Simulation summary

Ba3SrTa2O9 (space group P-3m1), Cs substituting for Ba (12-fold site), 16.7% Cs | PBEsol | total magnetization of the cell: 0.989 μ_B | maximum local spin moment: 0.094 μ_B
Cu2 In1 Mg1 (space group Fm-3m), (110) slab, 11.1 Å film | LDA | average DOS within approximately ±0.2 eV of the Fermi level: 0.290 states/eV per atom
Al1 Ga1 In6 N8 (space group Pm), neutral In vacancy (VIn) (site 4 of 6), 32-atom cell, from the pure elements | PET-OMat-S (machine-learned potential) | formation energy E_f: 5.78 eV
Mo2SSe2Te, P substituting for Se (site 2 of 2) in a sheet, 1 in 12 | LDA (remark: doubtful) | conduction band minimum below the vacuum level: 4.77 eV
Ba1 Cu1 Se3 Y1 (space group Cmcm), Sr dopant on a Ba site (SrBa), 1 in 6 | PBEsol | calculated width of the largest electronic gap close to E_F: 0.831 eV | calculated energy gap between occupied and unoccupied states: 0.831 eV
Fe1 Hf2 Mn3 (space group R-3m), neutral antisite Mn on the Fe sublattice (MnFe), 24-atom cell, from the pure elements | HSE06 (remark: doubtful: it includes the strain energy of another functional's geometry) | formation energy E_f: 0.66 eV
Au1 N1 Sr2 (space group R-3m) | PBEsol | incompressibility: 49 GPa
Al1 Ge1 Y1 (space group I4/mmm), neutral Al vacancy (VAl), 30-atom cell | PBEsol | average DOS within approximately ±0.4 eV of the Fermi level: 0.368 states/eV per atom